Simulation summary

## CaY4Se5 [I4/m]
DFT (r2SCAN) results
plasma frequency: 5.03 eV
rms Fermi velocity: 7.37 ×10⁵ m/s
resistivity times mean free path: 15.2 ×10⁻¹⁶ Ω m²
lowest plasma frequency: 4.67 eV
highest plasma frequency: 5.69 eV
resistivity times mean free path along best axis: 12.5 ×10⁻¹⁶ Ω m²

## CrCoB [Pnma]
DFT (r2SCAN) results
resistivity times mean free path along worst axis: 35.6 ×10⁻¹⁶ Ω m²

## MnS2 (manganese disulfide) [C2/m]
hybrid DFT (HSE06) results
calculated least direct gap: 1.10 eV

## TiPtGa2 [Cmcm]
DFT (r2SCAN) results
nearest neighbours (Ga–Ga): 2.49 Å
nearest neighbours (Pt–Ga): 2.51 Å
nearest neighbours (Ti–Pt): 2.72 Å

## Rb3VCl7 [P4/mbm]
r2SCAN+U+rVV10 results
electron density of states mass: 1.2 m_e
effective density of conduction states at 300 K: 3.1e+19 per cm³
distance to the next conduction band of its spin: 0.03 eV
distance to the conduction bottom of the other spin: 0.91 eV
hole mass: 7.1 m_e
hole density of states mass: 6.7 m_e

## BaPd2S3 [P41212]
DFT (r2SCAN) results
formation energy: -1.10 eV/atom

## CsCu2Cl3 [Cmcm]
r2SCAN+rVV10 shifted to the HSE06 gap results
onset of direct absorption at 1 per μm: 3.95 eV
calculated onset above band gap: 0.25 eV
onset of direct absorption at 10 per μm: 5.61 eV
direct absorption at 589 nm: 0.00 per μm
efficiency of an ideal solar cell 0.5 μm thick by direct absorption: 0.2 %

## K2ZnSiTe4 [I-42m]
hybrid DFT (HSE06) results
calculated band gap: 1.60 eV

## Ta2NiRuSn2 [I-42d]
r2SCAN shifted to the HSE06 gap results
refractive index at 589 nm (across c): 6.67
refractive index at 589 nm (along c): 6.56

## CsCeO(AsO4) [C2/c]
DFT (r2SCAN) results
electrons per atom (filled shells, As 4s): 0.6
band centre from the valence band top (filled shells, As 4s): -7.82 eV
electrons per atom (filled shells, As 4p): 1.2
band centre from the valence band top (filled shells, As 4p): -4.17 eV
electrons per atom (filled shells, O 2p): 4.9
band centre from the valence band top (filled shells, O 2p): -1.76 eV

## Ba2SrPt2 [C2/m]
DFT (r2SCAN) results
mean interband ε2 from 800 to 2500 nm: 19

## Ni2PdF8 [C2/m]
r2SCAN+U results
electron effective mass: 5.40 m_e

## NiCu5Zn2 [Pbam]
DFT (r2SCAN) results
permittivity at 633 nm (ε1): -16
permittivity at 633 nm (ε2): 16

## La2AgZn3Al4 [P-4m2]
DFT (r2SCAN) results
volume: 20.2 Å³/atom

## Rb2HgTe [Fm-3m]
r2SCAN+rVV10 results
volume: 38.5 Å³/atom

## BaAgTe2 [P4/nmm]
r2SCAN+rVV10 results
absorption of a small sphere in water (400 to 700 nm): 6.8 μm²/μm³
absorption of a small sphere in water (700 to 1350 nm): 21 μm²/μm³